First-principles data

[r²SCAN+rVV10] LaTe2O5Cl in Amm2: energy of formation = -1.91 eV/atom